Simulation summary

Compound & Symmetry & Functional & Calculated Eg (direct) [eV] & experimental value \\
\hline
SnWO4 & Ama2 & r²SCAN & 1.65 & SnWO4 (β (cubic), P213): band gap = 2.7 eV (direct, approximate) \\